monoclinic VFePt3 (C2/c) was studied in r²SCAN, where its minimum V–Pt interatomic distance equals 2.66 angstrom, its minimum Fe–Pt interatomic distance equals 2.67 angstrom and its shortest Pt–Pt distance equals 2.69 angstrom.
monoclinic RbKZn2Br6 (C2/c) was studied in r2SCAN+rVV10, where its minimum Zn–Br interatomic distance equals 2.34 angstrom, its minimum K–Br interatomic distance equals 3.26 angstrom and its minimum Rb–Br interatomic distance equals 3.50 angstrom.
trigonal TiVGaC (P-3m1) was studied in r²SCAN, where its minimum V–C interatomic distance equals 2.03 angstrom, its minimum Ti–C interatomic distance equals 2.08 angstrom and its minimum V–Ga interatomic distance equals 2.72 angstrom.
orthorhombic Ca2AuGe3 (Fddd) was studied in r²SCAN, where its shortest Ge–Ge distance equals 2.43 angstrom, its minimum Au–Ge interatomic distance equals 2.47 angstrom and its minimum Ca–Ge interatomic distance equals 3.19 angstrom.
Within r²SCAN, Ti2RuGa2 (P4/mbm) is found to have a shortest Ga–Ga distance of 2.47 angstrom, a minimum Ti–Ga interatomic distance of 2.53 angstrom and a minimum Ru–Ga interatomic distance of 2.57 angstrom.
Within r²SCAN, Ce6PuCoSn2 (Fm-3m) is found to have a minimum Ce–Pu interatomic distance of 2.46 angstrom, a minimum Ce–Co interatomic distance of 2.62 angstrom and a minimum Ce–Sn interatomic distance of 3.59 angstrom.
Within r²SCAN, hexagonal CoZn15 (P-6m2) is found to have a minimum Co–Zn interatomic distance of 2.59 angstrom and a shortest Zn–Zn distance of 2.62 angstrom.
trigonal TlYSnBr6 (P-31c) was studied in r2SCAN+rVV10, where its minimum Y–Br interatomic distance equals 2.80 angstrom, its minimum Sn–Br interatomic distance equals 2.96 angstrom and its minimum Tl–Br interatomic distance equals 3.27 angstrom.
monoclinic Li3Cr2PuS6 (C2/m) was studied in r²SCAN, where its minimum Cr–S interatomic distance equals 2.46 angstrom, its minimum Li–S interatomic distance equals 2.48 angstrom and its minimum Pu–S interatomic distance equals 2.72 angstrom.
monoclinic KAuBr2Cl2 (C2/c) was studied in r2SCAN+rVV10, where its minimum Au–Cl interatomic distance equals 2.30 angstrom, its minimum Au–Br interatomic distance equals 2.46 angstrom and its minimum K–Cl interatomic distance equals 3.32 angstrom.
Within r2SCAN+U, rhombohedral SrNi2V2O8 (R-3) is found to have a minimum V–O interatomic distance of 1.65 angstrom, a minimum Ni–O interatomic distance of 2.05 angstrom and a minimum Sr–O interatomic distance of 2.88 angstrom.
monoclinic C15H21BrO2 (P2_1) was studied in r2SCAN+rVV10, where its minimum H–O interatomic distance equals 0.97 angstrom, its minimum C–H interatomic distance equals 1.08 angstrom, its shortest C–C distance equals 1.39 angstrom and its minimum C–Br interatomic distance equals 1.91 angstrom.
orthorhombic Ca2NiCu2 (Immm) was studied in r²SCAN, where its shortest Cu–Cu distance equals 2.43 angstrom, its minimum Ni–Cu interatomic distance equals 2.47 angstrom and its minimum Ca–Ni interatomic distance equals 3.01 angstrom.
elpasolite K2LiScF6 was studied in r²SCAN, where its minimum Sc–F interatomic distance equals 2.01 angstrom, its minimum Li–F interatomic distance equals 2.05 angstrom and its minimum K–F interatomic distance equals 2.87 angstrom.
tetragonal Zr2SiAs3 (P-4m2) was studied in r²SCAN, where its minimum Si–As interatomic distance equals 2.59 angstrom and its minimum Zr–As interatomic distance equals 2.78 angstrom.
Within r²SCAN, trigonal Y2MgAu3 (P-3m1) is found to have a minimum Mg–Au interatomic distance of 2.88 angstrom and a minimum Y–Au interatomic distance of 2.98 angstrom.
Within r2SCAN+U+rVV10, Cs2MgCrBr6 (C2/m) is found to have a minimum Cr–Br interatomic distance of 2.56 angstrom, a minimum Mg–Br interatomic distance of 2.58 angstrom and a minimum Cs–Br interatomic distance of 3.75 angstrom.
Within r2SCAN+rVV10, In2Zr3Te6 (C2/m) is found to have a minimum Zr–Te interatomic distance of 2.92 angstrom and a minimum In–Te interatomic distance of 3.23 angstrom.
Within r2SCAN+rVV10, monoclinic C14H12BF2NO2 (Cc) is found to have a minimum C–H interatomic distance of 1.08 angstrom, a minimum C–N interatomic distance of 1.31 angstrom, a minimum C–O interatomic distance of 1.33 angstrom, a minimum B–F interatomic distance of 1.38 angstrom and a shortest C–C distance of 1.38 angstrom.
Within r²SCAN, orthorhombic TiNiAu2 (Pmmn) is found to have a minimum Ti–Au interatomic distance of 2.69 angstrom and a minimum Ti–Ni interatomic distance of 2.69 angstrom.
Within r²SCAN, orthorhombic Pb2CuUS5 (Cmc2_1) is found to have a minimum Cu–S interatomic distance of 2.28 angstrom, a minimum U–S interatomic distance of 2.59 angstrom and a minimum Pb–S interatomic distance of 2.83 angstrom.
Within r²SCAN, orthorhombic AgNiSnS4 (Imma) is found to have a minimum Ni–S interatomic distance of 2.34 angstrom, a minimum Ag–S interatomic distance of 2.44 angstrom and a minimum Sn–S interatomic distance of 2.53 angstrom.
Within r2SCAN+U+rVV10, monoclinic potassium hexachlorotungstate(IV) (K2WCl6) (C2/m) is found to have a minimum W–Cl interatomic distance of 2.38 angstrom and a minimum K–Cl interatomic distance of 3.18 angstrom.
hexagonal Zr6CrTe2 (P-62m) was studied in r²SCAN, where its minimum Zr–Cr interatomic distance equals 2.67 angstrom and its minimum Zr–Te interatomic distance equals 3.00 angstrom.
Within r²SCAN, monoclinic Tl2Ag2TeS4 (C2/m) is found to have a minimum Ag–S interatomic distance of 2.54 angstrom, a minimum Te–S interatomic distance of 2.72 angstrom and a minimum Tl–S interatomic distance of 3.15 angstrom.
AgZnFeF6 (P-31c) was studied in r2SCAN+U, where its minimum Fe–F interatomic distance equals 1.95 angstrom, its minimum Zn–F interatomic distance equals 2.03 angstrom and its minimum Ag–F interatomic distance equals 2.46 angstrom.
Within r²SCAN, orthorhombic ScPdGa (Pnma) is found to have a minimum Pd–Ga interatomic distance of 2.53 angstrom and a minimum Sc–Pd interatomic distance of 2.82 angstrom.
Within r²SCAN, TaCo2B (P21/c) is found to have a minimum Co–B interatomic distance of 2.08 angstrom and a minimum Ta–B interatomic distance of 2.43 angstrom.
Within r²SCAN, hexagonal TaNi6Ga (P-6m2) is found to have a shortest Ni–Ni distance of 2.46 angstrom, a minimum Ni–Ga interatomic distance of 2.54 angstrom and a minimum Ta–Ni interatomic distance of 2.54 angstrom.
Within r2SCAN+rVV10, trigonal Pb4I3Br5 (P3m1) is found to have a minimum Pb–Br interatomic distance of 3.05 angstrom and a minimum Pb–I interatomic distance of 3.22 angstrom.
alpha-lithium iron(III) phosphate was studied in r2SCAN+U, where its minimum P–O interatomic distance equals 1.51 angstrom, its minimum Li–O interatomic distance equals 1.87 angstrom and its minimum Fe–O interatomic distance equals 1.90 angstrom.
Au2GaBi (R-3m) was studied in r²SCAN, where its minimum Au–Ga interatomic distance equals 2.63 angstrom and its minimum Au–Bi interatomic distance equals 3.02 angstrom.